pristine bixbyite-type In2O3(111) after adsorption of 6.8 H/nm², reaction H(g) → H(surface), 1.78 nm² surface cell by rev-vdW-DF2//r2SCAN+rVV10 (remark: not checked against measurements; a rebuilt layer, which a real surface needn't reach; electrons probably enter the slab's conduction band, so it's sensitive to the cell and method) → ΔEr averaged over coverage from 0 to this value -2.67 eV
the reaction AlH2(CH3O)* → AlH(CH3O)* + H* on Al-terminated Al3Ta(110) by rev-vdW-DF2 (remark: this method missed its lab check; the top lies below the separated reactants or products) → activation energy from the adsorbed reactant 0.48 eV, Ea,app (from the gas-phase reactant) -2.01 eV
CoSi2 [Fm-3m], C on Co's site by RPBE (remark: not checked against measurements) → defect formation energy relative to the lowest-energy C site at the Co-rich limit where a native defect becomes spontaneous 0.00 eV, defect formation energy relative to the lowest-energy C site at the Si-rich limit where a native defect becomes spontaneous 0.00 eV, defect formation energy relative to the lowest-energy C site, with chemical potentials halfway between their extremes 0.00 eV
ZrSi2 [Cmcm], Si on Zr's site paired with one Zr vacancy by DFT-PBEsol (remark: not checked against measurements) → binding energy (Zr vacancy and Si on Zr's site, > 0 is attractive) -0.04 eV
amorphous indium gallium oxide with an atomic In:Ga ratio of 2:1, O atom (neighbours Ga at 1.83 Å (which has 4 O), Ga at 1.96 Å (6 O), In at 2.16 Å (6 O)), quenched structure 2, no defects by r2SCAN ΔSCF (remark: not checked against measurements; a learned potential made the glass) → core-electron binding energy shift ΔCEBE of O 1s from the O mean in the defect-free film 0.61 eV
hydroxylated α-Al2O3(0001), with 5.1 terminal OH and 5.1 bridging OH per nm², reaction O-H* + HfCl4 → O-HfCl3* + HCl (first ligand exchange), 1.37 nm² cell by r2SCAN+rVV10 (remark: charges from the smooth valence density) → q_Bader(reacting H) at the TS 0.46 e, q_Bader(reacting Hf) at the TS 2.55 e, q_Bader(reacting Cl) at the TS -0.54 e
gaseous ReO, name: rhenium monoxide by PBE0-D3(BJ)//ωB97X-D3(BJ) (remark: a ground state's spin is unsure; lacks the spin-orbit correction) → vertical ionization potential 8.24 eV
gas-phase reaction GeH3(SMe) → GeH2 + MeSH by transition-state theory on r2SCAN-D4//PBE0-D3(BJ) (remark: not checked against measurements; the saddle lies below the separated products) → log10[k∞(200 °C)/s⁻¹] -6.3, log10[k∞(300 °C)/s⁻¹] -2.8, log10[k∞(400 °C)/s⁻¹] -0.4
Si0.5Ge0.5(100)-(2×1), with one H on each dimer atom, surface Si atom (bonded to Si and Ge, and to 2 F of the adsorbate; level with the adsorbate-free surface's top heavy atom) beside reacted SF6 (split into F4S (with no bond to the surface) and 2 × F (on Si)), coverage 0.82 per nm² by r2SCAN ΔSCF on r2SCAN+rVV10 geometries (remark: its lab check passed, but had no case like this; one random arrangement of the alloy; other products may be lower) → Si 2p3/2 XPS binding energy referred to the vacuum level of the surface before adsorption and calibrated to a single measured peak 106.22 eV, silicon 2p3/2 core-electron binding energy shift (ΔCEBE) from the same level in the substrate 2.26 eV, Si 2p3/2 BE shift from the substrate line (initial-state part only) 1.38 eV, ΔBE_final(Si 2p3/2) vs. substrate peak 0.88 eV
first intermediate in the aqueous cleavage of the Si-N bond of Si(OSiH3)2(NH2)-NHSiH3 (a cluster model of silicon oxynitride) by H3PO4, 3 further explicit waters, etchant at 1 mol/L, associative path; at this point: adduct by B3LYP-D4/C-PCM → length of the Si–N bond to the leaving group 1.718 Å
N on O's site in amorphous InGaZnO4, at an O site originally bonded to Ga at 1.83 Å, Ga at 1.85 Å, Zn at 1.96 Å by DFT (r2SCAN) (remark: a learned potential made the glass; not checked against measurements, and a related check on crystals missed; one site in one model) → (−/+) thermodynamic transition level above the valence band edge 0.66 eV
gas-phase dissociation Al(iPr)Cl2 → AlCl2 + iPr by B2GP-PLYP-D3(BJ)//ωB97X-D3(BJ) (remark: not checked against measurements) → bond dissociation energy at 0 K 3.07 eV
wurtzite GaN with Mg on 16.7% of the cation sites and Ge on 16.7% of the cation sites, stress-free, one quasi-random Ga32Mg8Ge8N48 cell by r2SCAN+rVV10 → average Z*_Born(N) for directions perpendicular to c -2.59 e, mean Z*∥(N), parallel to c -2.71 e
aqueous [Fe(C3H4N2)(OH)(H2O)4]⁺, octahedral, quintet, ligand bound by 1 ring N, protonated at ring N; ligand, in any protonation state: imidazole by ωB97M-V/SMD//B3LYP-D4 with 12 explicit outer waters → net IAO charge on the outer-sphere waters 0.12 e
isolated slab with 6 metal-atom layers built from bulk P42/nmc Hf0.5Zr0.5O2 in the (101) orientation, indexed on a 3.6 × 3.6 × 5.2 Å cell, Hf and Zr in alternate planes, bare, doped with 2 Y for Hf and 1 O vacancy per 45 Å² cell, dopants in the middle layers by LDA on r2SCAN+rVV10 geometries (remark: not checked against measurements; the doped film is only metastable) → solution energy relative to bixbyite Y2O3 and monoclinic HfO2 -0.233 eV per Y, doping-induced change in vacuum-level offset (absolute value) 0.43 eV
amorphous In-Ga-Zn-O (In:Ga:Zn = 4:1:1), O atom (bonded to 2 In and 1 Ga; 3.84 Å from the defect) at an O vacancy holding one H (charge -1; as H on metal; the missing O was bonded to 2 In, 1 Ga and 1 Zn; nearest metals Zn at 1.8 Å, In at 1.8 Å, Zn at 2.5 Å, In at 2.7 Å and In at 3.5 Å) by DFT (r2SCAN) (remark: such values missed their lab check; a learned potential made the glass; it may ionize in a larger cell; metals trap two of the electrons, and in HSE06 such forms are almost never as stable as charge +1) → ¹⁷O NMR quadrupolar coupling parameter C_Q 4.94 MHz, quadrupole asymmetry parameter η 0.41
gas-phase reaction cyclo[C(CH2CH3)CH2CH2CH2CH2CH] → cyclo[C(CH2CH3)CHCH2CH2CHCH] + H2 by PBE0-D3(BJ) (remark: not checked against measurements) → reaction enthalpy at 298 K 126.6 kJ mol⁻¹, ΔrS(298 K, 1 bar) 127 J/(mol K)
substitution step from [SiO(OH)3]⁻ to [Si(C4H4O6)(OH)3]⁻ in water (C4H6O6 consumed, H2O released), ligand, in any protonation state: L-tartrate by ωB97M-V/SMD//B3LYP-D4 with no outer waters (remark: not checked against measurements, and ωB97M-V/SMD's mean absolute error on binding constants is 8.1 log units) → log Keq at 25 °C 10.8, standard free energy of reaction (ΔG°_r, 25 °C) -61.7 kJ mol⁻¹
4H-silicon carbide, (O_{C} + O_{i}) complex, 4H polytype, charge +2, Cs symmetry, local vibrational mode: the 2nd highest of 2, in a phonon gap by RPBE at r2SCAN's lattice (remark: its lab check passed, but had no case like this) → harm. freq. 637 cm^-1
reaction Ru(CH2CHCHCH2)(PhEt)(g) + H2(g) → Ru(s) + PhEt(g) + 2 C2H4(g), PhEt: ethylbenzene by optB88-vdW//rev-vdW-DF2 (remark: this method missed its lab check, putting depositions too far uphill) → ΔE_elec of reaction -0.98 eV, thermodynamic driving force as ΔG of reaction at 200 °C, each gas at 1 bar -1.93 eV, thermodynamic driving force as ΔG of reaction at 300 °C, each gas at 1 bar -2.15 eV, thermodynamic driving force as ΔG of reaction at 400 °C, each gas at 1 bar -2.36 eV
CuAl2 [I4/mcm], dissolved Ni, rich limits set by the pure elements or spontaneous vacancies, ignoring other compounds by optB86b-vdW on r2SCAN geometries (remark: the same calculation in r2SCAN missed its lab check) → activation energy for Al-vacancy-mediated diffusion at equilibrium under Cu-rich conditions, referenced to the most stable site 2.74 eV, equilibrium activation energy Q for diffusion via Al vacancies in the Al-rich limit, measured from its lowest-energy site 3.70 eV
clean copper (111) surface, reaction Ru(tmm)(CO)3 → Ru(tmm)(CO)2* + CO* (Ru(tmm)(CO)3 = tricarbonyl(trimethylenemethane)ruthenium) at a full inhibitor layer of iodoethane (bound by EtI → C2H5* + I*; 2.7 per nm²), 1.48 nm² supercell by optB88-vdW//r2SCAN+rVV10 (remark: not checked against measurements; from a constrained structure, not a true saddle) → ΔETS (vs. separated reactants) 0.90 eV, activation barrier from the adsorbed state 1.43 eV, ΔETS = ETS(with inhibitor) − ETS(without inhibitor), best site on each surface 0.94 eV
pristine p(2×2)-reconstructed Si(100) with buckled dimers, Al atom (in C2H6Al; bonded to 2 C, and to 2 Si of the surface) of reacted AlMe3 (split into C2H6Al (on Si) and CH3 (on Si)), at a coverage of 0.85/nm² by PBEsol ΔSCF on r2SCAN+rVV10 geometries (remark: its lab check passed, but had no case like this; its calibration, in a metal, may not carry over; other products may be lower) → Al 2p3/2 XPS binding energy referred to the vacuum level of the surface before adsorption and calibrated to a single measured peak 77.27 eV
shorted parallel-plate capacitor made of (0001)-oriented WZ Al0.75Y0.25N and (111)-oriented, nitrogen-terminated TaN electrodes, single-domain film of 8 cation layers, zigzag-chain ordering of the minority cation, abrupt interfaces, rocksalt TaN coherently strained to the film by HSE06 band edges on the r2SCAN+rVV10 line-up (remark: this method missed its lab check; the electrode is strained by up to 7.8%; an electrode reconstructed) → φBn at the interface where P points from the electrode into the film 1.11 eV, EC − EF at the interface that the polarisation points towards 1.42 eV, hole SBH at the interface on the tail side of the polarization vector 2.88 eV, EF − EV at the interface that the polarisation points towards 2.57 eV